Calculated properties

When an Al8 La1 O24 Sr3 Th4(01-12) slab (R32, rhombohedral) is calculated with r2SCAN+U, the γ<sub>surf</sub> is 1.3 J/m^2.

When an Au15 Cu2 In2 Nb1(20-1) slab (Pm, monoclinic) is calculated with r2SCAN, the γ<sub>surf</sub> is 0.9 J/m^2.

When a La4 O7 Sr1(001) slab (C2/m, monoclinic) is calculated with r2SCAN, the γ<sub>surf</sub> is 0.7 J/m^2.

When the (121) surface of V3Co2B4 (Immm) is calculated with r2SCAN, the γ<sub>surf</sub> is 2.9 J/m^2.

We ran r2SCAN on a Be1 Fe1 Si1(001) slab (I4mm, tetragonal) (without spin polarization) (remark: may be polar) and found that its γ<sub>surf</sub> is 2.5 J/m^2.

When an Al1 Ga1 Hf1 Si1(111) slab (I-4m2, tetragonal) is calculated with r2SCAN, the γ<sub>surf</sub> is 1.3 J/m^2.

When a Pb3 Pd5(110) slab (C2/c, monoclinic) is calculated with r2SCAN, the γ<sub>surf</sub> is 0.9 J/m^2.

When the (110) surface of TlLu7Ge4O20 (Pc) is calculated with r2SCAN, the γ<sub>surf</sub> is 1.1 J/m^2.

When a F1 N1 Sn2(010) slab (Pccm, orthorhombic) is calculated with r2SCAN+rVV10, the γ<sub>surf</sub> is 0.3 J/m^2.

When an ordered In<sub>0.5</sub>Ga<sub>0.5</sub>Te(10-11) slab (R3m, rhombohedral) is calculated with r2SCAN+rVV10 (remark: may be polar), the γ<sub>surf</sub> is 0.3 J/m^2.

We ran r2SCAN on an As2 Be1 Ge1 Si2(010) slab (Cmc2<sub>1</sub>, orthorhombic) and found that its γ<sub>surf</sub> is 0.5 J/m^2.

We ran r2SCAN on an Al3 Be2 Li3 S10 Zn2(100) slab (P2<sub>1</sub>, monoclinic) and found that its γ<sub>surf</sub> is 0.5 J/m^2.

We ran r2SCAN on a Li2 N2 Ti1(100) slab (Ibca, orthorhombic) and found that its γ<sub>surf</sub> is 2.0 J/m^2.

We ran r2SCAN on an ordered Ga<sub>0.875</sub>Al<sub>0.125</sub>P(331) slab (F-43m, cubic) (remark: may be polar) and found that its γ<sub>surf</sub> is 1.2 J/m^2.

When a Ba2 Ca1 Mo1 O6(110) slab (I4/m, tetragonal) is calculated with r2SCAN+rVV10, the γ<sub>surf</sub> is 1.1 J/m^2.

When a Be16 Se19 Zn4(310) slab (I-4, tetragonal) is calculated with r2SCAN+rVV10, the γ<sub>surf</sub> is 0.7 J/m^2.